Relaxed structures from a DFT study of a Ga vacancy near the interface of Al2O3 on In0.5Ga0.5As(110)

They can include metastable forms and reference structures, such as a clean host or a free molecule. Learned potentials proposed many of the starting structures, and made any amorphous part.

A periodic cell (Al120As108Ga59H8In48O180, charge -1, net moment 2 μB), relaxed in HSE06:
523
Lattice="11.849 12.4576 0 -11.849 12.4576 0 0.4713 -0.3127 30.4117" pbc="T T T"
As 1.654 16.594 0.139
As 1.638 4.124 0.171
As 1.615 8.235 0.202
As -4.486 8.268 0.192
As 7.359 8.273 0.189
As 1.636 20.701 0.202
As -10.218 12.438 0.329
As 1.625 12.441 0.317
As -4.038 16.614 0.436
As 7.815 16.605 0.443
Ga 3.081 6.191 0.5
Ga 3.101 18.653 0.491
Ga -2.947 6.462 0.676
Ga -2.905 10.04 0.736
Ga 8.947 10.035 0.73
Ga -2.776 14.379 0.657
Ga 9.076 14.375 0.66
Ga -2.949 18.923 0.674
Ga 2.718 10.301 0.848
As -4.102 12.291 0.849
As 7.749 12.287 0.834
Ga -9.114 10.303 0.868
Ga -9.1 14.552 0.909
Ga 2.749 14.557 0.88
H -3.274 12.312 2.122
H 8.564 12.299 2.114
In 0.225 4.125 2.386
In 0.228 16.587 2.351
In -5.783 8.208 2.484
In 0.264 8.224 2.454
In 6.046 8.216 2.475
In -11.677 12.355 2.517
In 0.162 12.363 2.507
In -5.737 16.624 2.506
In 6.108 16.614 2.507
In 0.283 20.678 2.454
As -1.359 2.026 2.647
As -1.409 6.194 2.575
As 4.431 6.165 2.585
As -7.428 10.259 2.645
As 4.387 10.259 2.643
As -1.354 14.496 2.625
As -7.38 14.565 2.643
As 4.454 14.565 2.631
As 4.441 18.621 2.584
As -1.404 18.66 2.565
As -1.397 22.697 2.65
As -1.405 10.243 2.657
In 5.836 12.389 2.7
In -5.984 12.393 2.752
As 1.697 4.089 4.599
Ga -2.828 6.169 4.647
As -4.228 8.225 4.607
As 1.722 8.203 4.636
As 7.616 8.228 4.59
As -10.117 12.379 4.643
As -4.177 16.535 4.597
As 7.65 16.54 4.625
As 1.679 16.562 4.573
Ga -2.827 18.625 4.642
As 1.755 20.674 4.63
Ga 3.115 6.135 4.665
Ga -8.749 10.3 4.745
Ga -2.862 10.306 4.688
Ga 3.029 10.307 4.73
Ga 8.983 10.294 4.663
As -4.228 12.403 4.708
As 1.668 12.394 4.667
As 7.586 12.38 4.676
Ga -8.762 14.482 4.725
Ga -2.765 14.468 4.709
Ga 3.034 14.487 4.695
Ga 8.991 14.452 4.661
Ga 3.116 18.586 4.661
In 0.023 16.41 6.613
As -1.486 1.978 6.729
In 0.102 4.065 6.681
As -1.487 6.143 6.725
As 4.459 6.119 6.731
In -5.812 8.203 6.711
In 0.081 8.242 6.678
In 6.032 8.209 6.689
As -1.508 10.319 6.746
In -11.727 12.369 6.711
In -0.026 12.5 6.71
In -5.771 16.506 6.687
In 6.038 16.509 6.71
As -1.464 18.59 6.701
As 4.443 18.58 6.733
In 0.105 20.666 6.659
As -1.483 22.757 6.708
As -7.341 10.329 6.782
As 4.437 10.291 6.757
In 6.016 12.38 6.779
As -7.367 14.424 6.775
As 4.412 14.451 6.76
In -5.669 12.394 6.918
As -1.705 14.501 6.911
As 1.619 16.485 8.736
As 1.684 20.65 8.747
As 1.676 4.032 8.784
Ga -2.862 6.114 8.8
Ga 3.053 6.104 8.768
As -4.22 8.187 8.79
As 1.682 8.186 8.755
As 7.626 8.218 8.771
Ga -8.774 10.256 8.804
Ga -2.937 10.334 8.801
Ga 3.022 10.281 8.797
Ga 8.993 10.291 8.771
As -10.146 12.342 8.799
As 1.632 12.349 8.773
As 7.617 12.359 8.843
Ga -8.778 14.429 8.824
Ga 2.998 14.424 8.818
Ga 8.997 14.421 8.811
As -4.193 16.543 8.773
As 7.626 16.488 8.797
Ga 3.016 18.545 8.758
Ga -2.843 18.605 8.765
As -3.999 12.547 8.935
As 4.471 6.061 10.792
In -5.838 8.149 10.847
In 0.09 8.178 10.836
In 6.023 8.161 10.844
As -1.53 10.231 10.845
As 4.436 10.244 10.84
In -5.772 12.292 10.816
In 0.028 16.428 10.83
As 4.42 18.533 10.792
In 0.094 20.636 10.827
As -1.514 22.717 10.842
As -1.504 1.934 10.901
In 0.101 4.004 10.888
As -1.496 6.082 10.88
As -7.402 10.24 10.862
In 0.064 12.314 10.881
In 5.992 12.345 10.907
In 11.963 12.322 10.882
As -7.413 14.355 10.897
As 4.385 14.398 10.885
In -5.796 16.402 10.859
In 5.999 16.451 10.855
As -1.508 18.554 10.867
As -1.585 14.349 10.957
Ga 3.11 6.064 12.849
Ga 8.872 10.27 12.845
Ga 3.06 18.521 12.833
As 1.746 3.995 12.943
Ga -2.931 6.048 12.911
As 1.741 8.145 12.87
Ga -8.716 10.221 12.945
Ga 3.131 10.22 12.935
Ga -2.978 10.275 12.852
As 1.725 12.271 12.941
As 1.687 16.445 12.914
Ga -2.93 18.497 12.91
As 1.719 20.617 12.876
As -4.278 8.134 12.954
As 7.573 8.136 12.954
As -10.111 12.279 12.956
As -4.372 12.314 13.048
As 7.514 12.339 13.03
Ga -2.932 14.33 13.034
Ga -8.744 14.364 12.999
Ga 3.062 14.37 12.993
Ga 8.942 14.371 12.965
As -4.295 16.431 13.003
As 7.547 16.443 12.97
In -0.032 8.145 14.789
As -1.594 10.2 14.839
In -0.046 20.602 14.796
As -1.599 22.666 14.838
As -1.517 6.013 14.939
In 0.02 12.232 14.914
In 11.865 12.239 14.917
As -1.525 18.47 14.945
As 4.331 18.527 14.949
As -1.397 1.94 14.954
In 0.167 4.006 15.022
As 4.349 6.068 14.979
As 4.497 10.241 15.033
As -1.402 14.378 15.011
In 0.15 16.454 15.026
In -5.859 8.1 15.054
In 5.997 8.105 15.065
As -7.363 10.232 15.05
As 4.424 14.365 15.128
In -5.868 16.458 15.124
In 5.956 16.459 15.078
As -7.412 14.367 15.151
In 6.174 12.346 15.344
In -5.68 12.333 15.36
Ga 2.541 6.319 16.663
Ga 2.546 18.767 16.651
Ga -9.1 9.909 16.761
Ga 2.765 9.923 16.755
Ga -2.9 10.22 16.921
Ga 8.947 10.225 16.927
As 7.86 16.271 16.941
Ga -2.869 5.996 17.005
As -10.182 12.197 16.971
As 1.677 12.204 16.967
Ga -9.037 14.383 17.02
Ga 2.813 14.396 17.012
As -3.958 16.241 16.985
Ga -2.869 18.439 17.021
As 1.069 8.189 17.066
As 1.062 20.628 17.071
As -4.278 8.04 17.185
As 7.576 8.04 17.191
Ga 9.498 14.245 17.227
As 1.453 4.128 17.319
Ga -2.276 14.181 17.327
As 1.462 16.591 17.31
As -4.038 12.373 17.443
As 7.81 12.392 17.433
H -8.372 9.468 18.22
H 3.494 9.479 18.205
H 7.096 16.323 18.245
O 3.546 19.104 18.247
O 3.537 6.651 18.258
O -1.488 9.988 18.296
H -4.738 16.339 18.28
O -1.49 22.429 18.296
O -1.154 2.769 18.436
O -1.101 15.27 18.475
O -1.914 5.52 18.827
O -8.447 13.916 18.911
O 3.406 13.924 18.905
O -1.9 17.992 18.855
Al -0.586 4.369 19.023
O -1.351 12.937 19.018
O 10.477 12.896 19.059
O -6.88 16.567 19.121
O 4.978 16.565 19.12
Al -0.542 16.878 19.087
Al -0.833 11.344 19.206
Al 11.022 11.321 19.21
Al -9.735 12.592 19.315
Al 2.12 12.605 19.311
Al 3.807 5.367 19.403
Al 3.855 7.998 19.373
Al 3.816 17.823 19.393
Al 3.859 20.452 19.363
Al -4.782 8.471 19.633
Al 7.06 8.477 19.637
O -6.586 9.091 19.591
O 5.256 9.098 19.597
Al -2.086 9.125 19.741
O -3.769 9.895 19.7
O 8.076 9.9 19.692
Al -2.093 21.575 19.744
O 0.813 11.196 19.776
O 0.819 23.629 19.776
Al -0.703 1.795 19.942
O -3.055 7.68 19.868
O -3.071 20.14 19.884
Al -0.68 14.28 19.961
Al -7.84 15.192 19.978
Al 4.014 15.194 19.975
O -5.553 11.607 20.094
O 6.296 11.609 20.093
O 2.792 4.144 20.221
Al -2.845 6.044 20.242
O -8.599 11.263 20.217
O 3.248 11.278 20.217
O 2.796 16.607 20.217
O 1.104 1.369 20.261
O 2.295 8.391 20.31
O 1.115 13.837 20.27
Al -2.854 18.504 20.256
O 2.292 20.823 20.308
O 0.728 5.751 20.437
O 4.549 6.639 20.413
Al -6.938 10.63 20.389
Al 4.908 10.639 20.394
O -5.919 14.803 20.427
O 5.939 14.802 20.426
Al -5.622 16.524 20.376
Al 6.234 16.522 20.377
O 0.701 18.175 20.409
O 4.558 19.094 20.404
O -4.498 5.415 20.512
Al 1.926 10.117 20.54
O -4.507 17.876 20.522
Al 1.932 22.553 20.54
O -0.907 3.609 20.699
O -0.551 8.567 20.687
O -0.898 16.071 20.742
O -0.554 21.005 20.686
O 10.093 10.742 20.776
O -1.754 10.769 20.767
Al -3.737 11.233 20.764
Al 8.12 11.231 20.765
Al -5.524 13.179 20.775
Al 6.332 13.179 20.776
Al 0.816 7.431 20.897
Al 0.805 19.866 20.879
O -3.792 13.024 21.114
O 8.061 13.02 21.12
O -5.104 7.977 21.41
O 6.733 7.982 21.414
Al 1.668 4.661 21.481
Al 1.666 17.106 21.48
Al -5.949 6.394 21.555
Al 5.895 6.395 21.559
O -1.171 13.663 21.684
O 10.68 13.677 21.691
O -8.307 14.634 21.662
O 3.551 14.639 21.659
Al 1.85 1.821 21.783
Al 1.863 14.275 21.795
O -2.002 5.951 21.856
O -6.452 17.04 21.866
O 5.406 17.04 21.867
O -2.014 18.407 21.87
Al -0.642 9.975 21.975
Al -0.636 22.42 21.977
O -6.846 10.21 22.145
O -6.612 12.896 22.079
O 5.246 12.901 22.083
Al -1.603 4.223 22.217
O 1.22 9.986 22.158
O 4.999 10.22 22.152
Al -2.821 13.896 22.237
Al 9.029 13.9 22.239
Al -1.618 16.682 22.242
O 1.224 22.43 22.158
O -4.076 10.522 22.402
O 7.771 10.521 22.403
O 1.139 3.238 22.503
O 1.152 15.691 22.515
Al -5.36 9.276 22.566
Al 6.482 9.279 22.569
O -3.086 15.626 22.614
O 8.771 15.633 22.607
O 2.62 5.472 22.722
O 0.586 7.128 22.721
O 2.623 17.93 22.708
O 0.583 19.557 22.702
Al -1.202 7.182 22.99
O -10.425 12.994 22.956
O 1.427 12.989 22.959
Al -7.034 14.459 22.984
Al 4.822 14.465 22.982
Al -1.202 19.633 22.993
O 5.171 6.646 23.141
Al -0.368 12.904 23.057
Al 11.479 12.903 23.057
O 5.169 19.105 23.133
O -1.413 8.911 23.185
O -1.402 21.361 23.192
Al 4.318 5.072 23.319
O -0.788 11.267 23.299
O 11.065 11.263 23.296
Al -7.078 11.64 23.259
Al 4.775 11.649 23.268
Al 4.32 17.53 23.315
O -0.7 4.415 23.71
Al 1.974 9.699 23.728
O -2.893 12.925 23.715
O 8.96 12.926 23.717
O -0.699 16.866 23.722
Al 1.978 22.153 23.729
O 2.896 20.671 23.845
Al 1.97 6.659 23.914
O 2.9 8.221 23.85
O -5.393 14.46 23.876
O 6.467 14.472 23.872
Al 1.969 19.11 23.907
Al -3.879 11.421 23.955
Al 7.975 11.421 23.953
O -7.562 15.91 24.025
O 4.289 15.912 24.025
O -8.64 10.937 24.141
O 3.199 10.952 24.143
Al -4.239 15.786 24.109
Al 7.626 15.799 24.103
O -5.689 8.747 24.191
O 6.156 8.753 24.196
O -5.576 11.731 24.196
O 6.28 11.742 24.203
O -7.754 13.228 24.156
O 4.101 13.236 24.156
Al 0.48 3.026 24.287
Al 0.485 15.478 24.297
O -0.652 1.589 24.362
Al 4.535 7.679 24.404
O -0.657 14.047 24.359
Al 4.535 20.136 24.397
Al 2.36 13.037 24.486
Al -9.495 13.052 24.482
O -1.712 6.735 24.612
Al -1.12 10.067 24.598
O -4.915 17.235 24.649
O 6.944 17.243 24.648
O -1.71 19.187 24.615
Al -1.115 22.525 24.599
O 2.074 2.271 24.945
O 3.612 6.056 24.904
O 0.706 9.717 24.919
O 2.077 14.717 24.946
O 3.612 18.509 24.896
O 0.71 22.175 24.919
O -2.969 10.312 24.956
O 8.884 10.314 24.957
Al -2.327 13.772 25.225
Al 9.528 13.775 25.227
Al -0.6 5.365 25.252
Al -5.823 13.176 25.263
Al 6.05 13.2 25.253
O -3.017 15.406 25.348
O 8.84 15.411 25.347
Al -0.596 17.818 25.26
O 0.918 6.426 25.391
O 0.92 18.883 25.386
Al -8.144 15.281 25.56
Al 3.705 15.274 25.558
O 0.255 3.869 25.846
Al -5.286 8.52 25.908
Al 6.564 8.52 25.911
O 0.264 16.324 25.855
Al -8.522 11.067 25.983
Al 3.32 11.059 25.99
O -9.791 12.297 26.04
O 2.057 12.293 26.048
O -4.116 12.966 25.954
O 7.743 12.979 25.956
O -4.309 7.028 26.075
Al -2.56 7.053 26.147
O -7.019 8.193 26.118
O 4.832 8.188 26.126
O -4.309 19.484 26.073
Al -2.56 19.506 26.147
O -6.912 11.486 26.302
O 4.931 11.46 26.306
O -6.829 14.29 26.326
O 5.03 14.289 26.323
Al -4.989 17.786 26.283
Al 6.863 17.787 26.284
O -1.068 10.336 26.373
O -1.063 22.796 26.374
Al 3.791 5.641 26.634
Al 3.791 18.096 26.628
O 3.002 4.016 26.725
O -1.635 5.67 26.75
O 3.004 16.47 26.723
O 2.526 9.734 26.829
Al 0.659 9.969 26.774
Al -2.854 10.12 26.78
Al 8.998 10.12 26.781
O -1.635 18.125 26.752
O 2.531 22.201 26.826
Al 0.664 22.43 26.773
O -4.7 9.838 26.915
O 7.153 9.835 26.92
O -1.747 13.905 26.871
O 10.108 13.908 26.874
O 5.381 5.457 27.066
Al 1.191 6.843 27.14
O 5.381 17.918 27.06
Al 1.193 19.301 27.135
Al 1.332 3.694 27.242
Al -2.853 15.53 27.153
Al 8.998 15.53 27.154
O -2.389 8.39 27.274
Al 1.337 16.15 27.258
O -2.385 20.847 27.27
O 2.908 6.989 27.428
O 2.91 19.448 27.42
Al 3.748 8.59 27.512
O -4.11 16.782 27.477
O 7.738 16.78 27.479
Al 3.748 21.05 27.506
O 0.307 8.297 27.582
O 0.314 20.758 27.58
Al 5.767 10.748 27.682
Al -6.081 10.755 27.678
Al -3.918 12.823 27.718
Al 7.933 12.822 27.719
O 0.954 2.003 27.816
Al -10.082 12.805 27.822
Al 1.766 12.8 27.833
O 0.953 14.455 27.819
O 0.756 5.292 27.942
O 0.755 17.756 27.942
O -2.767 11.492 27.966
O 0.505 11.478 27.957
O 9.087 11.493 27.966
O 0.509 23.943 27.957
Al -6.882 13.687 28.073
Al 4.972 13.685 28.068
Al -0.753 1.882 28.245
O -8.446 13.022 28.243
O 3.406 13.027 28.239
Al -0.755 14.336 28.242
O -1.435 3.532 28.31
Al -0.98 5.233 28.34
O -5.555 12.357 28.282
O 6.296 12.353 28.278
O -3.791 14.468 28.268
O 8.063 14.466 28.272
O -1.434 15.988 28.308
Al -0.98 17.69 28.343
O -7.09 9.597 28.465
O 4.759 9.59 28.476
Al -1.18 8.271 28.618
Al -1.176 20.729 28.613
Al -1.121 11.499 28.781
Al 10.732 11.502 28.781
Al -4.885 15.793 28.851
Al 6.968 15.789 28.854
O -6.405 15.047 29.005
O 5.448 15.041 29.005
O -1.333 6.622 29.341
O -1.333 19.084 29.338
O -1.27 9.831 29.481
O -1.149 13.182 29.489
O 10.704 13.186 29.496
O -1.266 22.289 29.478
H 4.643 18.359 29.747
H 4.617 5.883 29.752
